monoclinic Pt4B3 (C2/c) / r²SCAN / average Bader volume of Pt: 17.3 Å³ / average Bader volume of B: 6.3 Å³
monoclinic GaSBr7 (Pc) / r2SCAN+rVV10 / average Bader volume of Ga: 12.5 Å³ / average Bader volume of S: 17.9 Å³ / average Bader volume of Br: 36.7 Å³
tetragonal Yb5Au3 (I4/mcm) / r²SCAN / average Bader volume of Yb: 20.2 Å³ / average Bader volume of Au: 35.4 Å³
orthorhombic RbK2PuO5 (Immm) / r2SCAN+U / average Bader volume of Rb: 26.5 Å³ / average Bader volume of K: 20.0 Å³ / average Bader volume of Pu: 12.8 Å³ / average Bader volume of O: 16.6 Å³